compound & symmetry & case & functional & remark & result \\
\hline
gold monosulfide & - & (10-10) slab, about 10 Å thick, with Se for the outermost S & GGA-PBEsol & - & density of states within about 0.2 eV of the Fermi level 0.807 states/eV per atom \\
TiMo3N2 & Imm2 & (010) facet, 8.4 Å film & r²SCAN & - & density of states within about 0.2 eV of the Fermi level 0.549 states/eV per atom \\
Ga3Ge2 & R-3m & (10-11) surface, 7.9 Å film & rev-vdW-DF2 & - & density of states within about 0.2 eV of the Fermi level 0.414 states/eV per atom \\
titanium & P6/mmm & (0001) facet, 13.2 Å film & GGA-PBE & - & density of states within about 0.2 eV of the Fermi level 1.345 states/eV per atom \\
NiAuSn2 & P-3m1 & - & GGA-PBE & - & density of states within about 0.2 eV of the Fermi level 0.477 states/eV per atom; mean Fermi velocity 7.092 10⁵ m/s \\
PtNiSi2 & Pmc2_1 & (010) facet, 22.9 Å film & GGA-PBE & - & density of states within about 0.2 eV of the Fermi level 0.367 states/eV per atom \\
Ga2SbBi & R3m & - & GGA-PBE & doubtful & density of states within about 0.2 eV of the Fermi level 0.066 states/eV per atom \\
ZrMo2N3 & Cmc2_1 & (010) facet, 22.5 Å film & r²SCAN & - & density of states within about 0.2 eV of the Fermi level 0.350 states/eV per atom \\